Within PET-OMAD-S+D3(BJ) (machine-learned potential), rhombohedral tungsten disulfide (-1.2% biaxial strain parallel to (0001)) is found to have a strain energy per atom of 5.026 meV per atom and an average in-plane normal stress (+ tensile, − compressive) of -4.161 GPa.
Within LAK, Mg10TlGa (No. 5) (-3% biaxial strain parallel to (001)) (remark: doubtful) is found to have a strain energy per atom of 9.085 meV per atom.
bismuth chloride (BiCl3) (No. 221) (+1% biaxial strain parallel to (001)) was studied in PET-MAD-S 1.6 (machine-learned potential), where its strain energy per atom equals 2.287 meV per atom and its average in-plane normal stress (+ tensile, − compressive) equals 0.904 GPa.
Within SevenNet-0+D3(BJ) (machine-learned potential), Ga2SeS (No. 156) (+2% uniaxial strain parallel to [1-100]) is found to have a strain energy per atom of 1.784 meV per atom and a uniaxial stress (tension positive) of 1.252 GPa.
Within r²SCAN, beta′-molybdenum trioxide (No. 14) (-1% biaxial strain parallel to (001)) is found to have a strain energy per atom of 0.990 meV per atom and an average in-plane normal stress (+ tensile, − compressive) of -1.261 GPa.
SnSiC2 (No. 115) (+3% biaxial strain parallel to (110)) was studied in GGA-PBE, where its strain energy per atom equals 21.01 meV per atom and its average in-plane normal stress (+ tensile, − compressive) equals 8.148 GPa.
Within GGA-PBEsol, Fe14CoNi (No. 65) (+1% biaxial strain parallel to (001)) (remark: doubtful) is found to have a strain energy per atom of 2.232 meV per atom.
Within GGA-PBEsol, Al4SbPAs2 (No. 6) (-3% biaxial strain parallel to (001), zero out-of-plane strain) is found to have a strain energy per atom of 24.45 meV per atom and an average in-plane normal stress (+ tensile, − compressive) of -5.776 GPa.
perovskite-type rubidium niobate (No. 38) (-2.4% uniaxial strain parallel to [001]) was studied in PET-OMat-S (machine-learned potential), where its strain energy per atom equals 2.007 meV per atom and its uniaxial stress (tension positive) equals -2.006 GPa.
Within PET-MAD-S 1.6 (machine-learned potential), potassium tetrafluoroargentate(II) (K2AgF4) (No. 139) (+1.5% biaxial strain parallel to (110), zero out-of-plane strain) is found to have a strain energy per atom of 2.453 meV per atom and an average in-plane normal stress (+ tensile, − compressive) of 1.424 GPa.
In3GaN4 (No. 12) (-0.8% biaxial strain parallel to (001)) was studied in GFN1-xTB (tight binding), where its strain energy per atom equals 1.619 meV per atom and its average in-plane normal stress (+ tensile, − compressive) equals -1.932 GPa.
Within SevenNet-l3i5 (machine-learned potential), IrCo3 (Cmmm) (+3% biaxial strain in the (001) plane, other dimensions held) is found to have a strain energy per atom of 33.07 meV per atom and an average in-plane normal stress (+ tensile, − compressive) of 13.32 GPa.
RhCo4Ag (No. 174) (+3% biaxial strain parallel to (10-10)) was studied in MACE-MPA-0 (machine-learned potential), where its strain energy per atom equals 17.81 meV per atom and its average in-plane normal stress (+ tensile, − compressive) equals 7.199 GPa.
K2ClBr (No. 166) (+3% [11-20] uniaxial strain, lateral dimensions fixed) was studied in vdW-DF-cx, where its strain energy per atom equals 2.455 meV per atom and its uniaxial stress (tension positive) equals 0.743 GPa.
Within PET-MAD-S 1.6 (machine-learned potential), Ag2CuSn (Pmn21) (-1.5% biaxial strain in the (001) plane) is found to have a strain energy per atom of 2.228 meV per atom and an average in-plane normal stress (+ tensile, − compressive) of -1.378 GPa.
BaPb2Sn3O9 (No. 123) (+3% uniaxial strain parallel to [110]) was studied in GGA-PBEsol, where its strain energy per atom equals 7.903 meV per atom and its uniaxial stress (tension positive) equals 6.344 GPa.
paraelectric antimony sulfoiodide (+1.2% uniaxial strain parallel to [010]) was studied in r²SCAN+D3(BJ), where its strain energy per atom equals 0.735 meV per atom and its uniaxial stress (tension positive) equals 0.656 GPa.
Within CHGNet 0.3.0 (machine-learned potential), ScAlN2 (No. 12) (-0.8% biaxial strain parallel to (010)) is found to have a strain energy per atom of 1.498 meV per atom and an average in-plane normal stress (+ tensile, − compressive) of -3.014 GPa.
tetragonal bismuth oxychloride (+1% uniaxial strain parallel to [001]) was studied in PBE+D3(BJ), where its strain energy per atom equals 0.117 meV per atom and its uniaxial stress (tension positive) equals 0.363 GPa.
Within GGA-PBEsol, CdZnGa4O8 (F-43m) (-2.4% biaxial strain in the (110) plane) is found to have a strain energy per atom of 12.04 meV per atom and an average in-plane normal stress (+ tensile, − compressive) of -7.093 GPa.
baddeleyite (zirconia) (+2.25% biaxial strain parallel to (001), zero out-of-plane strain) was studied in GGA-PBE, where its strain energy per atom equals 16.52 meV per atom and its average in-plane normal stress (+ tensile, − compressive) equals 9.486 GPa.
Within r²SCAN, In6P5As (C222) (-0.8% biaxial strain in the (001) plane) is found to have a strain energy per atom of 0.955 meV per atom and an average in-plane normal stress (+ tensile, − compressive) of -0.740 GPa.
Within PET-OMAD-S (machine-learned potential), NiAl7 (I4/mmm) (+2.4% biaxial strain in the (001) plane) is found to have a strain energy per atom of 8.738 meV per atom and an average in-plane normal stress (+ tensile, − compressive) of 3.659 GPa.
ScInN2 (No. 166) (+2.4% biaxial strain parallel to (0001), zero out-of-plane strain) was studied in PET-OMAD-S (machine-learned potential), where its strain energy per atom equals 18.59 meV per atom and its average in-plane normal stress (+ tensile, − compressive) equals 10.17 GPa.
Within r²SCAN, Ta2NbN3 (No. 143) (-0.8% uniaxial strain parallel to [11-20]) is found to have a strain energy per atom of 1.138 meV per atom and a uniaxial stress (tension positive) of -3.571 GPa.
Within PET-OMat-S (machine-learned potential), barium indium tantalate (Ba2InTaO6) (No. 123) (-1% biaxial strain parallel to (110)) is found to have a strain energy per atom of 2.400 meV per atom and an average in-plane normal stress (+ tensile, − compressive) of -2.622 GPa.
Within GGA-PBEsol, GaAl3O6 (R-3) (-3% uniaxial strain along [0001]) is found to have a strain energy per atom of 8.160 meV per atom and a uniaxial stress (tension positive) of -8.882 GPa.
Within GGA-PBEsol, SnSi3C4 (No. 215) (+0.5% uniaxial strain parallel to [111]) is found to have a strain energy per atom of 0.374 meV per atom and a uniaxial stress (tension positive) of 2.140 GPa.
LuRe6Sn6 (P6/mmm) (+2.4% biaxial strain in the (0001) plane, other dimensions held) was studied in GGA-PBEsol (remark: doubtful), where its strain energy per atom equals 28.68 meV per atom.
Within PET-OMAD-S (machine-learned potential), 2H-copper indium oxide (-1% biaxial strain parallel to (0001)) is found to have a strain energy per atom of 1.692 meV per atom and an average in-plane normal stress (+ tensile, − compressive) of -2.002 GPa.
InSbOF5 (C2/m) (+2.25% shear strain between [001] and [010]) was studied in SevenNet-0 (machine-learned potential), where its strain energy per atom equals 0.251 meV per atom and its stress in shear equals 0.241 GPa.
In2Ga2P3Sb (No. 38) (-2.4% [100] uniaxial strain, lateral dimensions fixed) was studied in LDA, where its strain energy per atom equals 5.574 meV per atom and its uniaxial stress (tension positive) equals -3.114 GPa.